Crystal  Space group  Case  Method  Remark  Result
the gas-phase ion-pair formation e⁻ + Mo(CNMe) → Mo⁺ + CNMe⁻ (as loosely held pieces) + e⁻  -  CNMe: methyl isocyanide  CCSD(T)//ωB97X-D3(BJ)  not checked against measurements; a ground state's spin is unsure  reaction threshold energy from thermochemistry at 0 K 7.85 eV
theta-CuAl<sub>2</sub>  I4/mcm, tetragonal  Al-site Ga  RPBE  not checked against measurements  lowest eigenvalue of the elastic dipole tensor (positive for lattice expansion) 0.4 eV; middle principal value of the elastic dipole tensor P<sub>ij</sub> (positive = expands the crystal) 0.7 eV; maximum eigenvalue of the elastic dipole tensor P<sub>ij</sub> (positive = expansive) 0.8 eV
H<sub>3</sub>PO<sub>4</sub> + SiF(OH)<sub>2</sub>(OSiF<sub>3</sub>) → SiF<sub>3</sub>(OP(O)(OH)<sub>2</sub>) + SiF(OH)<sub>3</sub> in water  -  undissociated molecules at 1 mol/L in pure water, no explicit solvent  ωB97M-V/C-PCM//B3LYP-D4  checked against only a few measurements  Gibbs free energy change for the reaction at 25 °C 21.9 kJ/mol
α-AlF3(01-12) at its fivefold site  -  reaction Al(HCOO)* + 2 F* → Al vacancy + AlF2(HCOO)(g) at a top Al atom (originally bonded to 5 F), 1.92 nm² cell  ωB97M-V//r2SCAN+rVV10  not checked against measurements  etch product desorption energy 6.26 eV
pair of bare Co(0001) and, as its reference, amorphous SiO<sub>2</sub> with 4.1 OH/nm²  -  initial uptake of tetrakis(dimethylamido)titanium with no inhibitor, precursor at 10 Pa  transition-state theory on optB88-vdW//r2SCAN+rVV10 (no better than guessing on published processes)  r2SCAN+rVV10 missed its lab check on sticking probabilities; first steps on ideal surfaces, not a film's selectivity; one patch of a glass that a learned potential made; the slab has a lower form; this approach missed its lab check on selectivity; uptake on Co(0001) may be too high; uptake on SiO2 may be too high  orders of magnitude by which uptake on Co(0001) is faster than on SiO<sub>2</sub> at 150 °C 0.0; orders of magnitude by which uptake on Co(0001) is faster than on SiO<sub>2</sub> at 250 °C 0.0; orders of magnitude by which uptake on Co(0001) is faster than on SiO<sub>2</sub> at 350 °C 0.0
the aqueous equilibrium [Cu(H2O)4]⁺ + CH3O3S⁻ ⇌ [Cu(CH3O3S)(H2O)3] + H2O  -  ligand, in any protonation state: methanesulfonate  ωB97M-V/SMD//B3LYP-D4 with no outer waters  this method missed its lab check; the method's mean absolute error on like measurements is 8.1 log units  log stability constant (log₁₀ K) at 25 °C 0.1; standard reaction Gibbs energy at 25 °C -0.7 kJ/mol
OH/H-terminated AlN(10-10) (one OH per surface Al, one H per surface N)  -  etch step *Al + *OH + HBr(g) → *Al-Br + H2O(g) (HBr turning OH into H2O), 0.93 nm² cell  r2SCAN+rVV10  not checked against measurements; a barrierless path may exist; a higher saddle may lie on the way; the saddle covers only a later part of the step; the saddle covers only part of the step; the surface is metastable, as it has a lower form  backward barrier from the surface-bound products 0.62 eV
B1-phase AlN with Sc occupying 16.7% of cation sites  -  stress-free, one quasi-random Al40Sc8N48 cell  HSE06 on r2SCAN+rVV10 geometries  the same calculation in r2SCAN+rVV10 missed its lab check  total energy difference with respect to the wurtzite phase 192.3 meV per formula unit
rutile SnO<sub>2</sub>  P4<sub>2</sub>/mnm, tetragonal  O-site N, charge +1, spin 1, about Cs symmetry  r2SCAN on HSE06 geometries  this charge is never the stable one  combined contribution of all nitrogen atoms to the net spin magnetisation 1.59 electrons; combined contribution of all oxygen atoms to the net spin magnetisation 0.44 electrons; combined contribution of all tin atoms to the net spin magnetisation -0.02 electrons
bare (100) face of TiN  -  Mo(C6H6)2 adsorbed, 1.16 nm² cell, gas at 10 Pa  transition-state theory on r2SCAN+rVV10  not checked against measurements; a structure isn't fully relaxed  common logarithm of the fraction of sites occupied by the intact molecule at equilibrium at 250 °C, disregarding reactions -4.1
gas-phase reaction Ru(chd)(CO)2 + Si(OH)(CH3)(OSiH3)2 → RuH(OSi(CH3)(OSiH3)2)(chd)(CO)2  -  second reactant: a molecular model of a silanol beside a methyl; surface modeled: a low-k organosilicate; chd: 1,3-cyclohexadiene  r2SCAN-D4//ωB97X-D3(BJ)  not checked against measurements; the new group bends back onto the metal, which a surface may not allow  ΔH<sub>r</sub>(T = 298 K) -56.6 kJ/mol
hydrolysis of Si(OH)F<sub>2</sub>–OSiH<sub>3</sub> (a cluster mimicking SiO<sub>2</sub>) at the Si–O bond promoted by NH<sub>3</sub>(aq)  -  3 further explicit waters, etchant at 1 mol/L, associative path  ωB97M-V/C-PCM//B3LYP-D4  this method missed its lab check; the change with temperature is unreliable  log10(k<sub>Eyring</sub>/s⁻¹) per bond at 80 °C with 1 mol/L etchant 4.1